Computed values

KLiSnN2 (space group P-4m2), +1% biaxial strain in the (100) plane, other dimensions held; PET-OMat-S (machine-learned potential); lowest optical-branch frequency at the BZ center (negative for an imaginary mode): 82.35 1/cm
Sr₂RuSnO₆ (space group P4/mmm); SevenNet-0 (machine-learned potential); lowest optical-branch frequency at the BZ center (negative for an imaginary mode): 47.98 1/cm
Na₃PO₄ (space group I4̄2m), at the lattice parameters of Na₃VO₄; PET-OMat-S (machine-learned potential); lowest optical-branch frequency at the BZ center (negative for an imaginary mode): 142.8 1/cm
GaAlN2 (space group P4/mmm), on the lattice of ScAlN2; DFT-r2SCAN; lowest optical-branch frequency at the BZ center (negative for an imaginary mode): 135.4 1/cm